Computed values

Within TASK, oxygen vacancy with incorporated nitrogen near the interface between amorphous Al2O3 and the amorphous InGa3Zn2O8 beneath it (0.3 Å into the amorphous InGa3Zn2O8 from interface 1) (remark: one site in one model; a nearby site is lower; a lower state of another sort isn't counted; includes a wider rearrangement of the stack; the same calculation in HSE06 missed its lab check) is found to have an E(+3/+2) − EV, with EV of amorphous InGa3Zn2O8 of 1.37 eV.

Within optB88-vdW//rev-vdW-DF2, Ni(acac)2 adsorbed on Ni/Si-terminated NiSi(111) precovered with 2.6 Si per nm² (1.54 nm² cell, acac: acetylacetonate) (remark: the same calculation in rev-vdW-DF2 missed its lab check on clean surfaces) is found to have a ΔE_ads (negative for stable adsorption) of -1.84 eV.

A C atom (in a molecule with no bond to the surface; bonded to H, 2 C and Hf; one of 10 alike) of intact adsorbed HfCp2Cl2 on amorphous SiO2 with 4.1 OH per nm² (coverage 0.69 per nm²) was studied in PBEsol ΔSCF on r2SCAN+rVV10 geometries (remark: not checked against measurements; one small patch, and a learned potential made the glass; the surface is metastable, as it has a lower form), where its core-level C 1s binding-energy shift (relative to C bonded to H, 2 C and Hf in gaseous HfCp2Cl2) equals -0.61 eV.

Within DFT (LDA), a parallel bilayer of MoSe2 on WSe2 in AbA CaC stacking (sites lettered from the bottom, anions in capitals, strained to a common lattice, doped by two symmetric gates, carriers at 300 K, atoms held fixed) (remark: not checked against measurements) is found to have a share of the conduction electrons in layer 1 from the bottom at n2D = 0.3×10¹³ cm⁻² of 0.24, a share of the conduction electrons in layer 2 from the bottom at n2D = 0.3×10¹³ cm⁻² of 0.76, a share of the conduction electrons in layer 1 from the bottom at n2D = 1×10¹³ cm⁻² of 0.25, a share of the conduction electrons in layer 2 from the bottom at n2D = 1×10¹³ cm⁻² of 0.75, a share of the conduction electrons in layer 1 from the bottom at n2D = 3×10¹³ cm⁻² of 0.28 and a share of the conduction electrons in layer 2 from the bottom at n2D = 3×10¹³ cm⁻² of 0.72.

Interstitial H in zinc-blende GaP in F-43m (charge +1, no free-carrier scattering, 1e20 defects/cm³) was studied in PBEsol (partly with r2SCAN force constants) + T-matrix and Boltzmann transport (remark: the same calculation in r2SCAN missed its lab check on dopants that give free carriers; the defect's scattering is probably a little low; rough, as an atom is too loosely held to be harmonic), where its kL (T = 200 K) equals 39.5 W m⁻¹ K⁻¹, its kL (T = 400 K) equals 23.8 W m⁻¹ K⁻¹ and its kL (T = 600 K) equals 17.3 W m⁻¹ K⁻¹.

Within harmonic transition-state theory on rev-vdW-DF2, the reaction C2H5* → CH3CH* + H* on Al-terminated Al3Ti(110) (remark: this method missed its lab check on barriers) is found to have a log10 of the forward rate constant in s⁻¹ at 200 °C of 3.0, a log10 of the forward rate constant in s⁻¹ at 300 °C of 4.6, a log10 of the forward rate constant in s⁻¹ at 400 °C of 5.7 and a log10 of the reverse rate constant in s⁻¹ at 300 °C, per site at unit coverages of 6.3.

The reaction Ru(tmm)(CO)3 → Ru(tmm)(CO)2* + CO* (Ru(tmm)(CO)3 = tricarbonyl(trimethylenemethane)ruthenium) at a full inhibitor layer of butanethiol (bound by BuSH → C4H9* + S* + ½ H2; 2.7 per nm²) on bare W(110) surface (1.48 nm² cell, gas at 10 Pa) was studied in transition-state theory on rev-vdW-DF2//r2SCAN+rVV10 (remark: not checked against measurements; the inhibitors move aside, over an unknown barrier; the product can fall back, so it assumes a further step that takes 1 s; with estimated vibrations), where its log10(r_net / s⁻¹) per site at 150 °C, competing reactions neglected equals -5.7, its log10(r_net / s⁻¹) per site at 250 °C, competing reactions neglected equals -7.8 and its log10(r_net / s⁻¹) per site at 350 °C, competing reactions neglected equals -9.2.

Within RPBE//r2SCAN+rVV10, the reaction Si2H6(g) → Si2H5* + H* (dissociative adsorption) at neighbouring atoms of two dimers in one row (bare Ge and bare Ge) on clean (001) surface of silicon with 2×1 periodicity (2.36 nm² cell) (remark: r2SCAN+rVV10 missed its lab check on barriers; a state with two lone dangling bonds may have a lower, spin-polarized form) is found to have a surface reaction barrier from the adsorbed reactant, E_act of 0.59 eV, an apparent barrier referenced to separated reactants of 0.75 eV, a reverse activation energy of 1.33 eV and an overall kinetic barrier (largest cumulative energy climb between any state and a later one) of 0.75 eV.

Within rev-vdW-DF2//r2SCAN+rVV10, the reaction Mo(NtBu)2(NMe2)* + H2 → MoH(NtBu)(NHtBu)(NMe2)* on AlN(0001), with NH2 on three in four of the top Al atoms and NH3 on the rest, carrying the product of N-H* + Mo(NtBu)2(NMe2)2 → N-Mo(NtBu)2(NMe2)* + HNMe2 (1.00 nm² cell) (remark: not checked against measurements; the polar slab has an unscreened field; the precursor's own reaction is doubtful) is found to have an ETS − EIS, with the adsorbed state as initial state (IS) of 1.79 eV, a transition-state energy referenced to the reactants at infinite separation of 1.70 eV and a reaction energy before product desorption, relative to the separated reactants of 0.67 eV.

rock salt ZnO (stress-free) was studied in HSE06 on r2SCAN+rVV10 geometries (remark: not checked against measurements), where its valence band offset relative to the wurtzite phase (anion-aligned) equals -0.05 eV and its E_CBM − E_CBM(wurtzite), aligned at the anions equals 0.23 eV.

Within DFT-r2SCAN, B on Si's site next to Hf on Si's site in beta-Si3N4 in P63/m (charge 0, C1 but nearly Cs symmetry, local vibrational mode: the highest of 3, mostly of atoms other than the defect's B, in a phonon gap) (remark: its lab check passed, but had no case like this) is found to have a change in harmonic vibrational frequency upon ¹⁵N labeling of one ¹⁴N located 1.70 Å from the B of the defect of -15.5 cm^-1.

a free-standing (110) film of 8 cation layers cut from cubic (Fm-3m) ZrO2 (with 2 H2O taken up on each face per 36 Å² cell) was studied in r2SCAN on r2SCAN+rVV10 geometries (remark: not checked against measurements; the film left that phase as it relaxed, and what it became depends on the search; sensitive to the arrangement of H), where its absolute value of the vacuum-level discontinuity across the film equals 0.02 eV.